Simulation summary

formula  symmetry  case  method  result
In24CuSi11S36  P1, No. 1  -  r²SCAN+rVV10  ΔH_f -0.56 eV atom⁻¹
sulvanite-type TaCu3Te4  -  neutral tellurium vacancy  r²SCAN+rVV10  vacancy-induced change in total magnetic moment 0.00 μ_B